Simulation summary

## o-HfO2(100)/a-SiO2 heterostructure, Si atom (bonded to 4 O at 1.60 to 1.65 Å; 3.1 Å from the defect's centre; 1.7 Å into the amorphous SiO2 from the interface) at interstitial H (charge -1; 1.1 Å into the orthorhombic HfO2 from the interface) in a stack
HSE06 hybrid DFT results
remark: one small model of the interface
silicon partial atomic charge (IAO scheme, ground state): 1.78 e

## aqueous Si-Sn scission with HF2⁻ as the etching species (SiH2(OH)-SnH3 cluster for SiGeSn), associative pathway, 3 additional explicit waters, etchant concentration 1 mol/L
PBE0-D3(BJ)/SMD//B3LYP-D4 results
remark: this method missed its lab check; in ωB97M-V/SMD it lies below a neighboring minimum, so is no barrier from that side
ΔG‡(TS2) with respect to the separated reactants for Si–Sn bond scission at 25 °C: 27.6 kJ mol⁻¹
G(TS4) − G(separated reactants) for H transfer at 25 °C: -5.7 kJ mol⁻¹

## cubic PtAl in P213, #198, unsupported nanowire of diameter 2.1 nm with its axis along [100], made, Al58Pt58 per period, 116 atoms in total
PBEsol on rescaled r2SCAN geometries results
remark: this method missed its lab check on elements' work functions
work function: 4.75 eV

## monoclinic hafnium dioxide in P21/c, #14, pair made of a substitutional N impurity at the O site and a substitutional In impurity at the Hf site, charge +1, spin 1/2, on the O site with 3 Hf at a mean 2.08 Å, about C1 symmetry, nucleus: O with 1 N at 1.39 Å and 3 Hf at 2.24 to 2.29 Å, 1.39 Å from the atom with the most spin
r2SCAN on HSE06 geometries results
¹⁷O CQ: -11.6 MHz
spin-up minus spin-down electron count in the atom's Voronoi cell: 0.114 electrons

## amorphous gallium-zinc oxide (2:1 Ga:Zn), Ga atom (neighbours O at 1.83, 1.84 and 1.91 Å; H at 1.64 Å; nearest metal Zn at 3.16 Å; 1.64 Å from the defect) at interstitial H (charge -1; as H on metal; nearest metals Ga at 1.6 Å, Zn at 1.8 Å, Zn at 3.0 Å, Ga at 3.4 Å and Ga at 3.4 Å)
LAK ΔSCF on r2SCAN geometries results
remark: not checked against measurements; a learned potential made the glass; usually not the lowest form at this charge; without the cell's charged background, about 0.2 eV higher per unit of positive charge
Ga 2p core-level shift (CLS) from the mean Ga binding energy in the pristine film: -0.46 eV

## protolytic elimination of HCl from Ta(CH3)3Cl2 + HI to form Ta(CH3)3ClI in the gas phase
transition-state theory with Eckart tunneling on CCSD(T)//ωB97X-D3(BJ) results
remark: the same calculation in ωB97M-V missed its lab check on rates; its basis overbinds saddles with such heavy atoms, so the barrier is probably too low
log10 rate constant (cm3 molecule-1 s-1, 100 °C, high-P limit): -22.3
log10 rate constant (cm3 molecule-1 s-1, 200 °C, high-P limit): -20.4
log10 rate constant (cm3 molecule-1 s-1, 300 °C, high-P limit): -19.1
log10 rate constant (cm3 molecule-1 s-1, 400 °C, high-P limit): -18.2

## otherwise clean Si(001)-2×1, reaction Br* + H* → HBr(g) (recombinative desorption) at facing atoms of two dimer rows (Si-Br and Ge-H), 2.36 nm² cell
HSE06-D3(BJ)//r2SCAN+rVV10 results
remark: not checked against measurements; a state with two lone dangling bonds may have a lower, spin-polarized form
ΔE_rxn (to separated products): 2.33 eV

## Cl + Ti(CH3)Cl3 → HCl + Ti(CH2)Cl3 (abstraction, gas phase)
ωB97X-D3(BJ) results
length of the first reactant's carbon–hydrogen bond undergoing reaction: 1.10 Å
C–H Mayer bond order in the first reactant (reacting bond): 0.91
Ti Hirshfeld charge (first reactant): 0.45 e
C Hirshfeld charge (first reactant): -0.24 e

## B out-diffusion at the Ni-terminated (100) face of δ-Ni2Si, cell axes with b < a < c, 1.9 B/nm², from the most stable site within the top 2.15 Å out to the most stable site on the surface
BEEF-vdW + harmonic transition-state theory on rescaled rev-vdW-DF2 geometries and vibrations results
remark: not checked against measurements
rate constant at 200 °C expressed as log₁₀(k/s⁻¹): -0.5
rate constant at 300 °C expressed as log₁₀(k/s⁻¹): 1.8
rate constant at 400 °C expressed as log₁₀(k/s⁻¹): 3.4

## sapphire (aluminium oxide), pair made of a substitutional Mg impurity at the Al site and a substitutional F impurity at the O site, charge -1, spin 1/2, about C1 symmetry, nucleus: O with 4 Al at 1.82 to 2.04 Å, 2.04 Å from the atom with the most spin
HSE06 hybrid DFT results
remark: this charge is never the stable one
¹⁷O isotropic hyperfine coupling constant: -165 MHz
uniaxial hyperfine constant b of the oxygen-17 nucleus (A∥ = a + 2b): -9.87 MHz
¹⁷O CQ: 2.25 MHz
quadrupolar asymmetry parameter ηQ: 0.72
spin-up minus spin-down electron count in the atom's Voronoi cell: 0.098 electrons
s-orbital spin population in the atom's PAW sphere: 0.017 electrons

## bixbyite indium sesquioxide in Ia-3, #206, pair made of the H interstitial and the F interstitial, total magnetic moment 1 μB for q = +1 and 0 μB for q = 0
HISS results
remark: such values missed their lab check
effective harmonic phonon energy of the q = +1 potential energy curve in the +1/0 configuration coordinate diagram: 25 meV
E_rel (q = 0, from the q = +1 geometry): 1.31 eV
electron–phonon coupling strength (Huang–Rhys factor) in charge state 0, from the geometry of charge state +1: 41
effective harmonic phonon energy of the q = 0 potential energy curve in the +1/0 configuration coordinate diagram: 29 meV
luminescence band width at 0 K for capture of an electron by the defect with charge +1: 0.52 eV

## bare (100)-oriented Cu, band of the antisymmetric Cu-N stretch of N bonded to two C and two Cu (mixed with the skeletal bend at N bonded to two C and two Cu; one mode per cell) at the reacting site after the step SiMe3(NMe2) → SiMe3* + NMe2*, 1.0 nm² supercell
r2SCAN+rVV10 results
remark: not checked against measurements; the product may have lower forms
IR band intensity per simulation cell (electric field along the surface normal): 0.0 km/mol